monoclinic Pt4Rh2V [C2/m]
functional: DFT (r2SCAN)
elastic constant (C46): 5.7 GPa

La4NiAu [P21/m]
functional: DFT (r2SCAN)
elastic constant (C11): 53.0 GPa
elastic constant (C12): 22.1 GPa
elastic constant (C13): 33.8 GPa
elastic constant (C22): 49.9 GPa
elastic constant (C23): 24.0 GPa
elastic constant (C33): 80.9 GPa

triclinic C17H16OS [P-1]
functional: r²SCAN+rVV10
elastic constant (C24): -1.2 GPa
elastic constant (C25): 0.9 GPa
elastic constant (C26): -1.1 GPa
elastic constant (C34): 3.7 GPa
elastic constant (C35): -2.3 GPa
elastic constant (C36): -0.6 GPa

lanthanum ytterbium oxide perovskite
functional: DFT (r2SCAN)
elastic constant (C11): 258 GPa
elastic constant (C12): 104 GPa
elastic constant (C13): 117 GPa
elastic constant (C22): 205 GPa
elastic constant (C23): 104 GPa
elastic constant (C33): 257 GPa

tetragonal In5LaMg [P4/mmm]
functional: DFT (r2SCAN)
elastic constant (C11): 76.5 GPa
elastic constant (C12): 20.2 GPa
elastic constant (C13): 39.2 GPa
elastic constant (C33): 79.8 GPa
elastic constant (C44): 31.0 GPa
elastic constant (C66): 16.8 GPa

monoclinic Ni2O5S [C2/m]
functional: r²SCAN+U
elastic constant (C44): 28.2 GPa
elastic constant (C55): 34.4 GPa
elastic constant (C66): 38.2 GPa
elastic constant (C15): 14.6 GPa
elastic constant (C25): 35.2 GPa
elastic constant (C35): 41.0 GPa

C8H22I4N2Pb [P21/c]
functional: r²SCAN+rVV10
elastic constant (C11): 19.8 GPa
elastic constant (C12): 7.6 GPa
elastic constant (C13): 9.1 GPa
elastic constant (C22): 15.3 GPa
elastic constant (C23): 9.8 GPa
elastic constant (C33): 29.6 GPa

tetragonal RhScZr2 [P4mm]
functional: DFT (r2SCAN)
elastic constant (C11): 165 GPa
elastic constant (C12): 87.3 GPa
elastic constant (C13): 77.4 GPa
elastic constant (C33): 130 GPa
elastic constant (C44): 53.5 GPa
elastic constant (C66): 38.3 GPa

monoclinic BiInPd4 [C2/m]
functional: DFT (r2SCAN)
elastic constant (C11): 179 GPa
elastic constant (C12): 116 GPa
elastic constant (C13): 114 GPa
elastic constant (C22): 127 GPa
elastic constant (C23): 123 GPa
elastic constant (C33): 143 GPa

C12H10Li2N4O10 [P21/m]
functional: r²SCAN+rVV10
elastic constant (C11): 35.9 GPa
elastic constant (C12): 13.9 GPa
elastic constant (C13): 22.3 GPa
elastic constant (C22): 104 GPa
elastic constant (C23): 31.6 GPa
elastic constant (C33): 50.4 GPa

orthorhombic Sc5TiZn6 [Cmmm]
functional: DFT (r2SCAN)
elastic constant (C11): 167 GPa
elastic constant (C12): 19.2 GPa
elastic constant (C13): 68.7 GPa
elastic constant (C22): 168 GPa
elastic constant (C23): 69.5 GPa
elastic constant (C33): 116 GPa

orthorhombic Hf4PdRh [Cmmm]
functional: DFT (r2SCAN)
elastic constant (C11): 243 GPa
elastic constant (C12): 118 GPa
elastic constant (C13): 105 GPa
elastic constant (C22): 195 GPa
elastic constant (C23): 118 GPa
elastic constant (C33): 244 GPa

NaMg2V3O10 [P-1]
functional: DFT (r2SCAN)
elastic constant (C11): 142 GPa
elastic constant (C12): 47.3 GPa
elastic constant (C13): 49.3 GPa
elastic constant (C22): 160 GPa
elastic constant (C23): 41.8 GPa
elastic constant (C33): 134 GPa

cubic ordered Hf0.25Zr0.75C [Pm-3m]
functional: DFT (r2SCAN)
elastic constant (C11): 485 GPa
elastic constant (C12): 109 GPa
elastic constant (C44): 171 GPa

triclinic C24H42As2Br2Pd [P-1]
functional: r²SCAN+rVV10
elastic constant (C45): 0.6 GPa
elastic constant (C46): 0.8 GPa
elastic constant (C56): -0.7 GPa

WCo3 [Pm-3m]
functional: DFT (r2SCAN)
elastic constant (C11): 436 GPa
elastic constant (C12): 223 GPa
elastic constant (C44): 211 GPa

monoclinic OS2Sr3 [C2/c]
functional: DFT (r2SCAN)
elastic constant (C46): -0.6 GPa

orthorhombic ordered LaGa0.5Al1.5 [Fmmm]
functional: DFT (r2SCAN)
elastic constant (C11): 154 GPa
elastic constant (C12): 33.9 GPa
elastic constant (C13): 38.5 GPa
elastic constant (C22): 92.1 GPa
elastic constant (C23): 34.1 GPa
elastic constant (C33): 155 GPa

TiWB [Cmcm]
functional: DFT (r2SCAN)
elastic constant (C11): 424 GPa
elastic constant (C12): 163 GPa
elastic constant (C13): 123 GPa
elastic constant (C22): 493 GPa
elastic constant (C23): 127 GPa
elastic constant (C33): 523 GPa

monoclinic B2O6RbSb [Cc]
functional: DFT (r2SCAN)
elastic constant (C44): 61.2 GPa
elastic constant (C55): 85.5 GPa
elastic constant (C66): 39.8 GPa
elastic constant (C15): 30.8 GPa
elastic constant (C25): 22.1 GPa
elastic constant (C35): 5.0 GPa

rhombohedral Al4CrPt2 [R-3m]
functional: DFT (r2SCAN)
elastic constant (C11): 292 GPa
elastic constant (C12): 108 GPa
elastic constant (C13): 78.4 GPa
elastic constant (C33): 299 GPa
elastic constant (C44): 79.7 GPa
elastic constant (C14): -14.9 GPa

monoclinic BeF2H6N2 [P2_1/c]
functional: r²SCAN+rVV10
elastic constant (C44): 5.5 GPa
elastic constant (C55): 12.0 GPa
elastic constant (C66): 10.4 GPa
elastic constant (C15): 3.1 GPa
elastic constant (C25): -1.6 GPa
elastic constant (C35): 7.6 GPa

monoclinic C4H18B12 [C2/c]
functional: r²SCAN+rVV10
elastic constant (C44): 3.6 GPa
elastic constant (C55): 7.4 GPa
elastic constant (C66): 1.6 GPa
elastic constant (C15): 3.9 GPa
elastic constant (C25): -3.1 GPa
elastic constant (C35): -0.9 GPa

CsEu2I5 [P21/c]
functional: r²SCAN+rVV10
elastic constant (C11): 37.2 GPa
elastic constant (C12): 16.3 GPa
elastic constant (C13): 14.2 GPa
elastic constant (C22): 32.1 GPa
elastic constant (C23): 13.3 GPa
elastic constant (C33): 31.0 GPa

MnGa2Se2S2 [P1]
functional: DFT (r2SCAN)
elastic constant (C44): 34.6 GPa
elastic constant (C55): 34.0 GPa
elastic constant (C66): 28.3 GPa
elastic constant (C14): -0.6 GPa
elastic constant (C15): -0.9 GPa
elastic constant (C16): -2.0 GPa

triclinic F6In2Sc [P-1]
functional: DFT (r2SCAN)
elastic constant (C24): 2.6 GPa
elastic constant (C25): -0.5 GPa
elastic constant (C26): -16.1 GPa
elastic constant (C34): -3.8 GPa
elastic constant (C35): 0.4 GPa
elastic constant (C36): -12.6 GPa

monoclinic SSe2Zn3 [Cc]
functional: DFT (r2SCAN)
elastic constant (C44): 27.9 GPa
elastic constant (C55): 27.7 GPa
elastic constant (C66): 36.0 GPa
elastic constant (C15): 11.6 GPa
elastic constant (C25): -11.5 GPa
elastic constant (C35): -0.1 GPa

monoclinic lithium gadolinium tetraphosphate [C2/c]
functional: DFT (r2SCAN)
elastic constant (C11): 129 GPa
elastic constant (C12): 36.6 GPa
elastic constant (C13): 38.3 GPa
elastic constant (C22): 134 GPa
elastic constant (C23): 12.7 GPa
elastic constant (C33): 113 GPa

BaRh4Sb2O12 [I4/m]
functional: DFT (r2SCAN)
remark: elastically unstable
elastic constant (C11): 101 GPa
elastic constant (C12): 197 GPa
elastic constant (C13): 91.4 GPa
elastic constant (C33): 362 GPa
elastic constant (C44): 59.3 GPa
elastic constant (C66): 32.4 GPa

triclinic C9H10N4O2 [P-1]
functional: r²SCAN+rVV10
elastic constant (C45): 3.4 GPa
elastic constant (C46): -0.9 GPa
elastic constant (C56): -2.6 GPa

monoclinic AlCu8Zn2 [C2/m]
functional: DFT (r2SCAN)
elastic constant (C46): 0.9 GPa

rhombohedral CuIrSrZn [R3m]
functional: DFT (r2SCAN)
elastic constant (C11): 172 GPa
elastic constant (C12): 80.8 GPa
elastic constant (C13): 20.4 GPa
elastic constant (C33): 108 GPa
elastic constant (C44): 12.9 GPa
elastic constant (C14): 1.4 GPa